Calculated properties

When the V4ZnC2S (11-20) surface [P-6m2] (4.5 Å slab) is calculated with DFT (LDA), the computed band gap E_g is 0.0 eV.
We ran DFT (LDA) on a (101) thin film of ScTa2Ga4 (around 13 Å in thickness, indices relative to the ordered structure's axes) and found that its work function φ is 4.6 eV.
When a Sb-on-Cu substitution (Sb_{Cu}) in orthorhombic CuGeO3 [Pmma] (1/8 substitution) is calculated with r2SCAN+D3(BJ)-ATM (remark: not the ground state), the substitution energy is 0.2 eV.
When the La2RuPd (110) surface [Fm-3m] (10.1 Å slab) is calculated with optB88-vdW, the density of states within about 0.2 eV of the Fermi energy is 0.672 states/eV per atom.
We ran PET-OMat-S+D3(BJ) (machine-learned potential) on a Se-on-Te substitution (Se_{Te}) in Cu2CdSnTe4 [I-42m] (1/16 substitution) and found that its substitution energy is -0.3 eV.
We ran DFT-r2SCAN on Al substituting for Mn in B2 NiMn [Pm-3m] (1 in 16) and found that its substitution energy is -0.6 eV.
When Ni5AsSe2 [Fmmm] is calculated with r2SCAN+D3(BJ), the computed band gap E_g is 0.0 eV.
We ran DFT-r2SCAN on Pt5TlAs [P4/mmm] and found that its density of states within about 0.4 eV of the Fermi energy is 0.228 states/eV per atom.
When a neutral Ga vacancy (V_{Ga}) (9-fold site) in Sr2ZnGa2 [C2/m] (30-atom supercell, referenced to the pure elements) is calculated with DFT-r2SCAN, the formation enthalpy is 1.2 eV.
We ran DFT-PBEsol on a P-on-N substitution (P_{N}) (next to 6 Ta) in Ta3MoN2 [P3m1] (1/8 substitution) and found that its density of states within about 0.4 eV of the Fermi energy is 0.544 states/eV per atom.
When CuBC4N4 [P-43m] is calculated with r2SCAN+rVV10, the computed max. energy gap near E_F is 3.465 eV and the computed gap between the highest occupied and lowest unoccupied levels is 3.465 eV.
When Cs2As2P [Fmmm] is calculated with DFT-PBEsol, the computed band gap E_g is 0.4 eV.
We ran HISS on the SrCa4O5 (010) surface [C2/m] (6.8 Å slab) and found that its ionisation energy is 4.9 eV.
We ran DFT-r2SCAN on Zn6S3SeTe2 [P1] and found that its computed max. energy gap near E_F is 1.354 eV and its computed gap between the highest occupied and lowest unoccupied levels is 1.354 eV.
We ran DFT-HSE06 on the GaAl2N2P (11-20) surface [P3m1] (8.3 Å slab) (remark: doubtful: it includes the strain energy of another functional's geometry) and found that its γ_surf is 0.7 J/m^2.
When Ta5MoMn2Ga4C4 [Cm] (close dopant pair) is calculated with DFT-r2SCAN (remark: doubtful: the reference from which the result counts may be unsound), the defect pairing energy (negative when pairing is favourable) is -0.031 eV.